Simulation summary

Formula & Symmetry & Theory & Remark & Total magnetic moment per atom [μ_B/atom] \\
\hline
NbCuGa2 & P4/mmm & r2SCAN meta-GGA & - & 0.00 \\
Gd3RuN4 & Pmmm & r2SCAN meta-GGA & - & 2.55 \\
InGaAl3BiSb4 & R3m & HSE06+D3 & - & 0.00 \\
Bi10SiF6 & P-1 & r2SCAN meta-GGA & - & 0.00 \\
Au4Sn & R-3m & r2SCAN+rVV10 & - & 0.00 \\
Pa3O8 & P-62m & r2SCAN meta-GGA & the magnetic order is undecided & 0.00 \\
MgRuSe4 & P2_1/c & r2SCAN meta-GGA & - & 0.00 \\
In5Sn24Sb5 & F-43m & r2SCAN meta-GGA & - & 0.00 \\
PrNiSbO6 & P312 & r2SCAN meta-GGA & 4f moments left out & 0.00 \\
Ag2SnTeS2 & Imm2 & r2SCAN+rVV10 & - & 0.00 \\
As4S4 & C2/c & r2SCAN+rVV10 & - & 0.00 \\
CdS & R3m & r2SCAN meta-GGA & - & 0.00 \\
CdZn3BiSb7 & P21 & r2SCAN+rVV10 & - & 0.00 \\
WAs2 & C2/m & r2SCAN meta-GGA & - & 0.00 \\
LiAl5S8 & I-4m2 & r2SCAN meta-GGA & - & 0.00 \\
Pr2MgNiO6 & P31c & r2SCAN meta-GGA & 4f moments left out & 0.00 \\
PtSbAs & P2_13 & r2SCANh & - & 0.00 \\
Pt2VO6 & I4/m & r2SCAN+U & the magnetic order is undecided & 0.00 \\
Ca2AsS & R-3m & r2SCAN meta-GGA & - & 0.00 \\
LaAlN2 & P31 & HSE06 hybrid DFT & - & 0.00 \\
TaMo8Fe & P4/m & r2SCAN meta-GGA & - & 0.25 \\
Y2RhAg & Fm-3m & GGA-PBEsol & - & 0.00 \\
CaMn4O5 & R-3m & r2SCAN+U & - & 0.00 \\
BaIn4Se7 & Pc & r2SCAN meta-GGA & - & 0.00 \\